We ran LAK on r2SCAN geometries on an In atom (neighbours O at 2.09, 2.10, 2.14, 2.23, 2.26 and 2.51 Å; nearest metal Ga at 2.99 Å; 2.77 Å from the defect) at interstitial H (charge +1; as a hydroxyl; nearest metals Ga at 2.3 Å, Zn at 2.5 Å, Zn at 2.7 Å, In at 2.8 Å and In at 3.5 Å) in amorphous InGaZnO4 (cooled at 270 K/ps) (remark: such values missed their lab check, which had only other elements; a learned potential made the glass; includes a lasting rearrangement of the glass) and found that its ¹¹⁵In quadrupole coupling C_Q (eQV_zz/h) is 283 MHz and its η (EFG) is 0.25.